According to hybrid DFT (HSE06), C on Si's site near the interface of SiO2 on 4H-SiC(11-20) (2.1 Å into the amorphous SiO2 from interface 2, at a site bonded to 4 O) (remark: one site in one model; this method missed its lab check; includes rebonding) has an ε_vert(+1 → 0) − E_VBM of 4H-SiC of 2.06 eV, a relaxation energy after the vertical transition from charge +1 to 0 of 0.99 eV and a mass-weighted displacement ΔQ between charge states +1 and 0 of 7.8 amu^½ Å.